First-principles data

Within r2SCAN+rVV10, Al3PO7 (R3m) is found to have an electron effective mass m* of 0.43 m0.
Within r2SCAN+D3(BJ)-ATM, Ag4Br3I (I-42m) is found to have an electron effective mass m* of 0.23 m0.